Calculated properties

GeO5Sc2 (space group C2/c, #15) was studied in DFT (r2SCAN), where its electron effective mass m* equals 1.50 m_e. Within DFT (r2SCAN), YNbRh2Sb2 (space group Pmn21) is found to have an electron effective mass m* of 0.87 m_e. the thallium silver copper bromide TlAgCuBr3 (space group P21/m, #11) was studied in r²SCAN+rVV10, where its electron effective mass m* equals 0.45 m_e. Within DFT (r2SCAN), Cs3RuF7 (space group P4/mbm) is found to have an electron effective mass m* of 24.00 m_e.